Calculations on monoclinic CoPdSi₂ (space group P2₁/m, monoclinic) (1 + 1 superlattice) with HSE06 hybrid DFT yield an enthalpy of formation of -0.49 eV atom⁻¹.
Calculations on tetragonal TiNb₂Cd (space group P4₂/mmc, tetragonal) with r2SCAN+D3(BJ)-ATM yield an enthalpy of formation of 0.11 eV atom⁻¹.
Calculations on tetragonal CaCo₂SiGe (space group I4mm, tetragonal) with RPA@r2SCAN yield an enthalpy of formation of -0.45 eV atom⁻¹.
Calculations on Zn2SiGeP4 (space group Pc) (2 + 2 superlattice) with MACE-MPA-0 (machine-learned potential) yield an enthalpy of formation of -0.20 eV atom⁻¹.